Simulation summary

formula & system & theory & remark & result \\
\hline
gaseous TiO(OH) & name: hydroxooxotitanium & ωB97X-D3(BJ) & - & ZPE 0.415 eV \\
gaseous ZnMe(NEt2)⁺ & doublet, cation of: (diethylamido)(methyl)zinc & ωB97X-D3(BJ) & - & ZPE 4.721 eV \\
gaseous Zr(OH)⁺ & triplet, cation of: hydroxozirconium & ωB97X-D3(BJ) & - & ZPE 0.347 eV \\
gaseous SiPh(OMe)3⁺ & doublet, cation of: trimethoxy(phenyl)silane & ωB97X-D3(BJ) & - & ZPE 5.968 eV \\
gaseous RhH(PF3)4 & name: hydridotetrakis(trifluorophosphine)rhodium & ωB97X-D3(BJ) & - & ZPE 1.394 eV \\
gaseous ZnI⁻ & singlet, anion of: zinc monoiodide & ωB97X-D3(BJ) & - & ZPE 0.008 eV; ω_harm 130 cm^-1 \\
gaseous Ga(vinyl)2⁻ & singlet, anion of: divinylgallium & ωB97X-D3(BJ) & - & ZPE 2.196 eV \\
gaseous tBu-dad⁻ & doublet, anion of: 1,4-di-tert-butyl-1,4-diazabutadiene & ωB97X-D3(BJ) & - & ZPE 7.739 eV \\
gaseous Zr(OiPr)3⁻ & singlet, anion of: triisopropoxozirconium & ωB97X-D3(BJ) & - & ZPE 7.965 eV \\
gaseous In(C5Me5)Me2 & name: dimethyl(pentamethylcyclopentadienyl)indium & ωB97X-D3(BJ) & - & ZPE 7.996 eV \\
gaseous Ir(hfac)(CO)2 & name: dicarbonyl(hexafluoroacetylacetonato)iridium & ωB97X-D3(BJ) & - & ZPE 2.356 eV \\
gaseous P(CF3)2⁺ & singlet, rearranged, cation of: bis(trifluoromethyl)phosphorus & ωB97X-D3(BJ) & - & ZPE 0.808 eV \\
gaseous ZrI3⁻ & triplet, anion of: zirconium triiodide & ωB97X-D3(BJ) & a ground state's spin is unsure & ZPE 0.042 eV \\
gaseous TiF(OH)⁻ & doublet, anion of: fluoro(hydroxo)titanium & ωB97X-D3(BJ) & - & ZPE 0.362 eV \\
gaseous Rh(NO) & name: nitrosylrhodium & ωB97X-D3(BJ) & - & ZPE 0.170 eV \\
gaseous As(vinyl)3⁺ & doublet, cation of: trivinylarsine & ωB97X-D3(BJ) & - & ZPE 3.497 eV \\
gaseous As(NMe2)⁺ & doublet, cation of: (dimethylamido)arsenic & ωB97X-D3(BJ) & - & ZPE 2.265 eV \\
gaseous BCl2(NEt2)⁺ & doublet, cation of: dichloro(diethylamino)borane & ωB97X-D3(BJ) & - & ZPE 4.007 eV \\
gaseous Ru(PF3)3⁺ & doublet, cation of: tris(trifluorophosphine)ruthenium & ωB97X-D3(BJ) & - & ZPE 0.914 eV \\
gaseous TaOCl2⁻ & singlet, anion of: dichlorooxotantalum & ωB97X-D3(BJ) & - & ZPE 0.129 eV \\
gaseous GaFBr & name: bromofluorogallium & ωB97X-D3(BJ) & - & ZPE 0.068 eV \\
gaseous CF2Cl2 & name: dichlorodifluoromethane & ωB97X-D3(BJ) & - & ZPE 0.364 eV; smallest harmonic wavenumber 265 cm^-1; highest harmonic vibrational frequency 1186 cm^-1 \\
gaseous Al(EtCp)Me2⁺ & doublet, cation of: (ethylcyclopentadienyl)dimethylaluminium & ωB97X-D3(BJ) & - & ZPE 5.770 eV \\
gaseous Te(SMe)2⁻ & doublet, anion of: bis(methanethiolato)tellurium & ωB97X-D3(BJ) & - & ZPE 2.094 eV \\
gaseous EtCHO⁺ & doublet, cation of: propanal & ωB97X-D3(BJ) & - & ZPE 2.229 eV \\
gaseous Se(OEt)2⁺ & doublet, cation of: diethoxoselenium & ωB97X-D3(BJ) & - & ZPE 3.867 eV \\
gaseous TaClBr4⁻ & doublet, anion of: tetrabromochlorotantalum & ωB97X-D3(BJ) & - & ZPE 0.117 eV; smallest harmonic wavenumber 36 cm^-1; highest harmonic vibrational frequency 376 cm^-1 \\
gaseous Si3H8⁻ & doublet, anion of: trisilane & ωB97X-D3(BJ) & the ion is at best metastable & ZPE 1.702 eV \\
gaseous GeEt⁺ & singlet, cation of: ethylgermanium & ωB97X-D3(BJ) & - & ZPE 1.721 eV; smallest harmonic wavenumber 156 cm^-1; highest harmonic vibrational frequency 3208 cm^-1 \\
gaseous GaH(NH3)⁺ & doublet, cation of: amminehydridogallium & ωB97X-D3(BJ) & - & ZPE 1.198 eV; smallest harmonic wavenumber 75 cm^-1; highest harmonic vibrational frequency 3556 cm^-1 \\
gaseous PbF2⁻ & doublet, anion of: lead difluoride & ωB97X-D3(BJ) & - & ZPE 0.060 eV \\
gaseous Si(OtBu)3⁺ & singlet, cation of: tris(tert-butoxo)silicon & ωB97X-D3(BJ) & - & ZPE 10.434 eV \\